Calculated properties

Crystal, Space group, System, Functional, Remark, Barrier to splitting adsorbed NH3 in r2SCAN [eV], Energy of NH3's fragments side by side in r2SCAN [eV], Transition-state energy for splitting NH3 in r2SCAN [eV]
monoclinic N₈Nd₄SmTa₂Tb, C2/m, (100) surface, r2SCAN, "on (100), next to Nd", 0.88, -2.64, -0.04